DFT results

[hybrid DFT (HSE06)] h-InYO3, point defect Gd_Y (site 2 of 2), 1 in every 6 substituted (remark: doubtful: it includes the strain energy of another functional's geometry): substitution energy E_sub = 0.42 eV
[PET-OMat-S (machine-learned potential)] Sn2Ge2Si3 (space group P1), P substituting for Si (site 5 of 6), 1 in 12: substitution energy E_sub = -0.02 eV
[MACE-MPA-0 (machine-learned potential)] VNb2Ta3C6 (space group P3m1), point defect Sc_Ta (site 2 of 3), 1 in every 12 substituted: substitution energy E_sub = -1.03 eV
[DFT-PBEsol] C15 V2Ta (space group Fd-3m), point defect Ru_V, 1 in every 16 substituted: substitution energy E_sub = -1.77 eV
[DFT (r2SCAN)] stannite Cu2ZnGeS4 (space group I-42m), Si substituting for Ge, 1 in 5: substitution energy E_sub = -0.89 eV
[hybrid DFT (HSE06)] Nb2Ge (space group I4/mcm), Ti substituting for Nb, 1 in 16: substitution energy E_sub = -0.30 eV
[PET-OMat-S (machine-learned potential)] In2Au (space group P31m), point defect Pd_Au (site 1 of 2), 1 in every 9 substituted: substitution energy E_sub = -0.50 eV
[revTPSS] Sn5Ge2Si5 (space group P1), point defect Tl_Sn (site 1 of 5), 1 in every 10 substituted (remark: doubtful: it includes the strain energy of another functional's geometry): substitution energy E_sub = 0.94 eV
[DFT-PBEsol] ordered In0.5Ga0.5N (space group Cm), point defect Zn_In (site 2 of 4), 1 in every 8 substituted: substitution energy E_sub = 1.11 eV
[DFT (r2SCAN)] MnK2Cl6 (space group Fm-3m), point defect S_Cl, 1 in every 24 substituted: substitution energy E_sub = 2.69 eV
[r2SCAN+rVV10] SnPb5S2Te4 (space group Pm), point defect Na_Pb (site 3 of 5), 1 in every 10 substituted: substitution energy E_sub = -0.67 eV
[hybrid DFT (HSE06)] Ti3SnC (space group C2/m), Ta substituting for Ti (site 2 of 2), 1 in 18: substitution energy E_sub = 0.77 eV
[hybrid DFT (HSE06)] Fe6CaGe6 (space group P6/mmm), point defect Ru_Fe, 1 in every 18 substituted (remark: doubtful: it includes the strain energy of another functional's geometry): substitution energy E_sub = -1.38 eV
[PET-OMat-S (machine-learned potential)] IrTiSr (space group P4/nmm), point defect Zr_Ti, 1 in every 8 substituted: substitution energy E_sub = 0.13 eV
[PET-OMat-S (machine-learned potential)] Cd2In3AlO8 (space group R-3m), Ge substituting for In, 1 in 6: substitution energy E_sub = 0.45 eV
[SCAN+rVV10] Pd9Ti2Ge (space group P4/mmm), point defect Au_Pd (site 3 of 4), 1 in every 36 substituted (remark: doubtful: it includes the strain energy of another functional's geometry): substitution energy E_sub = 0.17 eV
[DFT-PBEsol] Ga2O3 (space group R3m), point defect Si_Ga (5-fold site), 1 in every 14 substituted (remark: doubtful): substitution energy E_sub = -1.17 eV
[PET-MAD-S 1.6 (machine-learned potential)] Al3MoSc2 (space group R-3m), point defect Hf_Sc, 1 in every 16 substituted: substitution energy E_sub = -0.01 eV
[DFT-PBEsol] SnS2 (space group I41/amd), point defect Rh_Sn, 1 in every 8 substituted: substitution energy E_sub = 0.13 eV
[DFT-PBEsol] AlKRbF5 (space group Pmmm), point defect Tl_K, 1 in every 4 substituted: substitution energy E_sub = 2.42 eV
[hybrid DFT (HSE06)] AgLa2P2O (space group C2/m), point defect Cd_Ag, 1 in every 6 substituted (remark: doubtful: it includes the strain energy of another functional's geometry): substitution energy E_sub = 0.61 eV
[MACE-MPA-0 (machine-learned potential)] SnNiY (space group P31m), point defect As_Sn, 1 in every 9 substituted: substitution energy E_sub = -0.28 eV
[N12] YPt3As (space group I4mm), Au substituting for Pt (8-fold site), 1 in 15 (remark: doubtful: it includes the strain energy of another functional's geometry): substitution energy E_sub = 0.98 eV
[DFT (r2SCAN)] MgZn5S4Se2 (space group P3m1), Sb substituting for Se (next to 3 Mg and 1 Zn), 1 in 6: substitution energy E_sub = 3.66 eV
[MS1] Al4AgNiCo2 (space group C2/m), point defect Ir_Co, 1 in every 8 substituted (remark: doubtful: it includes the strain energy of another functional's geometry): substitution energy E_sub = -0.79 eV
[DFT (r2SCAN)] NiAs-type TiS, point defect Ru_Ti, 1 in every 18 substituted: substitution energy E_sub = 2.84 eV
[BLYP] Mg2RhAl4Ge2 (space group C2/m), Sn substituting for Al, 1 in 16 (remark: doubtful: it includes the strain energy of another functional's geometry): substitution energy E_sub = 1.64 eV
[SevenNet-l3i5 (machine-learned potential)] BeTe (space group P42/mnm), S substituting for Te, 1 in 16: substitution energy E_sub = -0.92 eV
[optB88-vdW] Zr2HfSc (space group Pnma), point defect Ta_Zr (site 2 of 2), 1 in every 16 substituted (remark: doubtful: it includes the strain energy of another functional's geometry): substitution energy E_sub = 0.49 eV
[PET-OMAD-S (machine-learned potential)] NiIr4La2Ge3 (space group P-4m2), point defect Pt_Ir (site 2 of 3), 1 in every 12 substituted: substitution energy E_sub = -0.30 eV
[r2SCAN+SOC] AuPt2Sc3 (space group P4/mmm), point defect Pd_Pt, 1 in every 8 substituted (remark: doubtful: it includes the strain energy of another functional's geometry): substitution energy E_sub = 0.63 eV
[DFT-PBEsol] In7As5Sb2 (space group C2/m), S substituting for Sb, 1 in 4: substitution energy E_sub = -1.36 eV